Computed values

Q: What does r²SCAN+D3(BJ) give for a sheet of HfSeTe [P-3m1, no. 164] (3-layer slab) (remark: doubtful: the gap is so narrow that the bands may be crossed or inverted)?
A: The calculated E_g (direct) is 0.951 eV.

Task: estimate the HISS result for the (11-20) surface of KZnP [P63/mmc] (6.1 Å film).
Answer: CBM depth below vacuum 2.52 eV

Q: What does r²SCAN+D3(BJ) give for a Ge dopant on a Ga site in GaS [R-3m, no. 166] (substituted fraction x = 1/14)?
A: The lattice parameter a is 3.607 Å, the cell length c is 23.23 Å, the average nearest-neighbor distance at the 4-coordinate dopant site is 2.467 Å and the ΔV_atom/V_atom is 1.069 %.

Q: What does r2SCAN meta-GGA give for a W dopant on a Hf site in Hf2InN [P63/mmc, no. 194] (substituted fraction x = 1/16)?
A: The DOS within ~0.4 eV of E_F is 0.348 states/eV per atom.

Task: estimate the GGA-PBEsol result for the (11-20) surface of Hf4C2AsTe [P-6m2] (5.1 Å film).
Answer: surface formation energy 2.15 J m-2

Task: estimate the r2SCAN meta-GGA result for a Cu dopant on an Ag site in L21 ScAg2In (substituted fraction x = 1/16).
Answer: DOS within ~0.4 eV of E_F 0.370 states/eV per atom

Q: What does r2SCAN meta-GGA give for a neutral Mo vacancy in Nb2MoN3 [P-6m2] (48-atom cell, from the pure elements)?
A: The defect formation energy is -0.88 eV.

Q: What does r²SCAN+rVV10 give for the (001) surface of CoCr2Te4 [C2/m] (11.6 Å film)?
A: The calculated bandgap energy is 0.00 eV.